Cu11NiCa (C2/m, #12)
functional: r²SCAN
11 component of the elastic stiffness tensor in Voigt notation: 213 GPa
12 component of the elastic stiffness tensor in Voigt notation: 92.5 GPa
13 component of the elastic stiffness tensor in Voigt notation: 91.3 GPa
22 component of the elastic stiffness tensor in Voigt notation: 180 GPa
23 component of the elastic stiffness tensor in Voigt notation: 112 GPa
33 component of the elastic stiffness tensor in Voigt notation: 173 GPa

Co2MgLa6 (C2/m, #12)
functional: r²SCAN
46 component of the elastic stiffness tensor in Voigt notation: 0.7 GPa

C14H15NOS (Pc, #7)
functional: r2SCAN+rVV10
44 component of the elastic stiffness tensor in Voigt notation: 6.8 GPa
55 component of the elastic stiffness tensor in Voigt notation: 5.1 GPa
66 component of the elastic stiffness tensor in Voigt notation: 3.7 GPa
15 component of the elastic stiffness tensor in Voigt notation: -4.8 GPa
25 component of the elastic stiffness tensor in Voigt notation: -1.8 GPa
35 component of the elastic stiffness tensor in Voigt notation: -2.0 GPa

MnAgO4 (P2_1/c, #14)
functional: r²SCAN
44 component of the elastic stiffness tensor in Voigt notation: 11.6 GPa
55 component of the elastic stiffness tensor in Voigt notation: 15.8 GPa
66 component of the elastic stiffness tensor in Voigt notation: 17.4 GPa
15 component of the elastic stiffness tensor in Voigt notation: -8.4 GPa
25 component of the elastic stiffness tensor in Voigt notation: -6.4 GPa
35 component of the elastic stiffness tensor in Voigt notation: -1.3 GPa

Au2FeCuO6 (C2/c, #15)
functional: r2SCAN+U
46 component of the elastic stiffness tensor in Voigt notation: 0.8 GPa

C14H15ClO2 (P21)
functional: r2SCAN+rVV10
46 component of the elastic stiffness tensor in Voigt notation: 1.1 GPa

Co2P2O7 (P2_1/c, #14)
functional: r2SCAN+U
11 component of the elastic stiffness tensor in Voigt notation: 185 GPa
12 component of the elastic stiffness tensor in Voigt notation: 103 GPa
13 component of the elastic stiffness tensor in Voigt notation: 87.1 GPa
22 component of the elastic stiffness tensor in Voigt notation: 208 GPa
23 component of the elastic stiffness tensor in Voigt notation: 105 GPa
33 component of the elastic stiffness tensor in Voigt notation: 139 GPa

Au2Mg2La3Si4 (Immm, #71)
functional: r²SCAN
11 component of the elastic stiffness tensor in Voigt notation: 136 GPa
12 component of the elastic stiffness tensor in Voigt notation: 45.1 GPa
13 component of the elastic stiffness tensor in Voigt notation: 43.9 GPa
22 component of the elastic stiffness tensor in Voigt notation: 167 GPa
23 component of the elastic stiffness tensor in Voigt notation: 55.4 GPa
33 component of the elastic stiffness tensor in Voigt notation: 163 GPa

InPt2Pd2 (C2/c, #15)
functional: r²SCAN
44 component of the elastic stiffness tensor in Voigt notation: 54.2 GPa
55 component of the elastic stiffness tensor in Voigt notation: 47.1 GPa
66 component of the elastic stiffness tensor in Voigt notation: 27.9 GPa
15 component of the elastic stiffness tensor in Voigt notation: -10.9 GPa
25 component of the elastic stiffness tensor in Voigt notation: 5.9 GPa
35 component of the elastic stiffness tensor in Voigt notation: 16.8 GPa

Ba4Ag3Ga (Pmm2)
functional: r²SCAN
11 component of the elastic stiffness tensor in Voigt notation: 31.1 GPa
12 component of the elastic stiffness tensor in Voigt notation: 20.7 GPa
13 component of the elastic stiffness tensor in Voigt notation: 18.1 GPa
22 component of the elastic stiffness tensor in Voigt notation: 43.4 GPa
23 component of the elastic stiffness tensor in Voigt notation: 15.2 GPa
33 component of the elastic stiffness tensor in Voigt notation: 29.5 GPa

CuPd3Fe (Cmcm, #63)
functional: r²SCAN
11 component of the elastic stiffness tensor in Voigt notation: 240 GPa
12 component of the elastic stiffness tensor in Voigt notation: 163 GPa
13 component of the elastic stiffness tensor in Voigt notation: 130 GPa
22 component of the elastic stiffness tensor in Voigt notation: 215 GPa
23 component of the elastic stiffness tensor in Voigt notation: 164 GPa
33 component of the elastic stiffness tensor in Voigt notation: 238 GPa

C12H10Cl2N2S2 (Cc, #9)
functional: r2SCAN+rVV10
44 component of the elastic stiffness tensor in Voigt notation: 4.4 GPa
55 component of the elastic stiffness tensor in Voigt notation: 4.8 GPa
66 component of the elastic stiffness tensor in Voigt notation: 10.7 GPa
15 component of the elastic stiffness tensor in Voigt notation: 1.1 GPa
25 component of the elastic stiffness tensor in Voigt notation: -0.6 GPa
35 component of the elastic stiffness tensor in Voigt notation: -1.2 GPa

La2SiP4 (P2_1/m, #11)
functional: r²SCAN
11 component of the elastic stiffness tensor in Voigt notation: 97.9 GPa
12 component of the elastic stiffness tensor in Voigt notation: 33.6 GPa
13 component of the elastic stiffness tensor in Voigt notation: 40.1 GPa
22 component of the elastic stiffness tensor in Voigt notation: 135 GPa
23 component of the elastic stiffness tensor in Voigt notation: 43.1 GPa
33 component of the elastic stiffness tensor in Voigt notation: 96.6 GPa

NaCaYH6 (P-6)
functional: r²SCAN
11 component of the elastic stiffness tensor in Voigt notation: 89.2 GPa
12 component of the elastic stiffness tensor in Voigt notation: 25.2 GPa
13 component of the elastic stiffness tensor in Voigt notation: 21.9 GPa
33 component of the elastic stiffness tensor in Voigt notation: 132 GPa
44 component of the elastic stiffness tensor in Voigt notation: 39.4 GPa

YMnRhGe2 (I-4m2)
functional: r²SCAN
11 component of the elastic stiffness tensor in Voigt notation: 195 GPa
12 component of the elastic stiffness tensor in Voigt notation: 80.2 GPa
13 component of the elastic stiffness tensor in Voigt notation: 82.4 GPa
33 component of the elastic stiffness tensor in Voigt notation: 207 GPa
44 component of the elastic stiffness tensor in Voigt notation: 70.4 GPa
66 component of the elastic stiffness tensor in Voigt notation: 69.0 GPa

MgY5S6 (C2/m, #12)
functional: r²SCAN
11 component of the elastic stiffness tensor in Voigt notation: 161 GPa
12 component of the elastic stiffness tensor in Voigt notation: 54.1 GPa
13 component of the elastic stiffness tensor in Voigt notation: 70.0 GPa
22 component of the elastic stiffness tensor in Voigt notation: 158 GPa
23 component of the elastic stiffness tensor in Voigt notation: 73.6 GPa
33 component of the elastic stiffness tensor in Voigt notation: 141 GPa